At the r2SCAN, harmonic level, D019 Mg3Sn shows a top of the phonon spectrum by r2SCAN of 262 cm⁻¹, a lowest phonon among the waves that double the cell (negative if imaginary) by r2SCAN of 50 cm⁻¹, a ratio of the lowest phonon gap's upper edge to its lower (1 if there is no gap) by r2SCAN of 1, a root-mean-square displacement of Sn along one axis at 0 K by r2SCAN of 0.044 Å, a mean frequency of Sn's vibrations by r2SCAN of 83 cm⁻¹ and a mean force constant of Sn by r2SCAN of 55 N/m. According to DFT (r2SCAN), Al6MoZr (P4/mmm) has a bulk modulus of 128 GPa. According to DFT (r2SCAN), Mg2Rh3Sc (P4/mmm) has a volume of 15.3 Å³/atom. According to DFT (r2SCAN), La2NiP2(11-28) surface (P6_3/mmc) (no spin) has a surface energy of 1.09 J/m2. According to derived from HSE06 and from r2SCAN's bands fitted to HSE06's (with spin-orbit coupling), CuI4Na5 (I4/mmm) (temperature: 300, bands: hse06, carriers: holes, doping: 19) has a calculated band gap with spin-orbit coupling of 1.76 eV. At the DFT (r2SCAN) level, BO6Sc3 (Cm) shows a net magnetic moment of 0.00 μB/atom. According to DFT (r2SCAN), In4PbSr3 (Cmcm) has a density of 6.10 g/cm³, an energy above competing phases of 14 meV/atom, a cohesive energy of 2.86 eV/atom and a states at Fermi level of 0.19 per eV per atom. According to DFT (r2SCAN), TlCuZrS3 (Cmcm) has a volume of 21.7 Å³/atom. At the HSE06 with spin-orbit coupling where it matters, averaged at 300 K, over all directions level, calcium ferrite-type strontium indate shows a mean hole mass in HSE06 of 3.36 mₑ. According to DFT (r2SCAN), Mg2O9V4 (C2/c) has a largest atomic moment of 1.25 μB and a magnetisation of 0.00 T. At the DFT (r2SCAN) level, ClGe2La3(10-1) surface (C2/m) shows a surface energy of 0.63 J/m2. At the DFT (PBEsol) level, body-centered tetragonal indium shows a bulk modulus of 45 GPa. Measurements on it find a bulk modulus of 41.1 GPa (300 K). At the r2SCAN+rVV10 level, the (101) facet of hemimorphite (Zn4Si2O7(OH)2·H2O) shows a surface energy of 0.78 J/m2. According to hybrid DFT (HSE06), AgAlCd2S4 (Pmn2_1) has a net magnetic moment of 0.00 μB/atom. At the AMSET without the carriers' screening of phonons (r2SCAN's bands fitted to HSE06's, with spin-orbit coupling) level, KSn (I4_1/acd) shows a mobility of holes at 600 K by AMSET of 7 cm²/(V s), a peak power factor with holes at 600 K by AMSET of 2.7 μW/(cm K²), a Seebeck coefficient with 10¹⁹ holes per cm³ at 600 K by AMSET of 356 μV/K, a peak figure of merit with holes at 600 K for an assumed lattice of 0.14, a mobility of holes at 600 K by AMSET along the second-best axis of 7 cm²/(V s) and a rate at which polar phonons scatter holes in the pure crystal at 600 K of 212.4 per ps. At the DFT (r2SCAN) level, alpha-PTa3(210) surface shows a surface energy of 2.58 J/m2. At the DFT (r2SCAN) level, AlIn2N3 (Cmc2_1) shows a net magnetic moment of 0.00 μB/atom. According to r2SCAN+U, Gd2Mo4O15 (P-1) has a calculated Kane energy of the transition across the least direct gap of 0.02 eV, a calculated height of the onset of absorption above the band gap of 0.11 eV, a birefringence at 589 nm of 0.081 and a refractive index at 589 nm of 2.25. According to DFT (r2SCAN), Ag2HgSe4Si (I-42m) has a net magnetic moment of 0.00 μB/atom. At the DFT (r2SCAN) level, HfN3Ti2 (Immm) shows a net magnetic moment of 0.00 μB/atom. According to AMSET without the carriers' screening of phonons (r2SCAN's bands fitted to HSE06's, with spin-orbit coupling), Cu2MgSe4Si (Pmn2_1) has a share of polar phonons in the pure crystal's scattering of electrons at 600 K of 93 %, a ratio of the best axis's peak power factor with electrons at 600 K by AMSET to the worst axis's at that doping of 1.3, a peak power factor with electrons at 600 K by AMSET along the best axis of 6.6 μW/(cm K²), a conductivity with 10¹⁹ electrons per cm³ at 600 K by AMSET of 175 S/cm and a mobility with 10¹⁹ electrons per cm³ at 600 K by AMSET of 109 cm²/(V s). At the DFT (r2SCAN) level, N6Ta5(20-23) surface (P6_3/mcm) shows a surface energy of 2.31 J/m2. According to Boltzmann transport at a constant relaxation time (r2SCAN's bands fitted to HSE06's, with spin-orbit coupling), O4Y2 (C2/m) has a conductivity mass with 10²¹ holes per cm³ at 600 K of 2.88 mₑ, a Seebeck coefficient with 10²¹ holes per cm³ at 600 K from the bands alone of 217.9 μV/K, a ratio of the best axis's peak power factor with electrons at 600 K to the worst axis's at that doping of 4.4, a ratio of the best axis's peak power factor with holes at 600 K to the worst axis's at that doping of 6.6, a complexity factor with 10²¹ electrons per cm³ at 600 K of 4.0 and a complexity factor with 10²¹ holes per cm³ at 600 K of 2.7. According to DFT (r2SCAN), P2Pd2Sr (I4/mmm) has a formation energy of -0.91 eV/atom.